* CdBeSe2 (Pna21): HSE06 calculated band gap E<sub>g</sub> 2.87 eV
* Y<sub>2</sub>P<sub>2</sub>Se<sub>6</sub> (P2<sub>1</sub>, #4), NM calculation: r²SCAN+rVV10 calculated band gap E<sub>g</sub> 0.82 eV
* NdNiSb (F-43m, #216): HSE06 (remark: 4f levels left out) calculated band gap E<sub>g</sub> 0.53 eV
* Tl2CuF6 (I-4m2): HSE06 calculated band gap E<sub>g</sub> 3.76 eV
* BiRuO4 (Fdd2): HSE06 calculated band gap E<sub>g</sub> 0.00 eV
* LaF<sub>3</sub> (P-3m1, #164): DD-RSH-CAM with spin-orbit coupling calculated band gap E<sub>g</sub> 12.86 eV; vs experiment: LaF3 (P-3c1): band gap 9.7 eV
* Ba(BF4)F (P21): DD-RSH-CAM with spin-orbit coupling calculated band gap E<sub>g</sub> 14.05 eV
* Zn<sub>3</sub>Sc<sub>2</sub>N<sub>4</sub> (P3m1, #156): r²SCAN calculated band gap E<sub>g</sub> 0.88 eV
* NdHfAl<sub>2</sub> (Cmcm, #63): r²SCAN (remark: 4f levels left out) calculated band gap E<sub>g</sub> 0.00 eV
* HfNb<sub>2</sub>O<sub>5</sub> (P-1, #2): r²SCAN calculated band gap E<sub>g</sub> 0.25 eV
* AgHgCl<sub>4</sub> (P2<sub>1</sub>/c, #14): HSE06 calculated band gap E<sub>g</sub> 1.33 eV
* Pt2MoO7 (P21/c): PBEsol calculated band gap E<sub>g</sub> 0.38 eV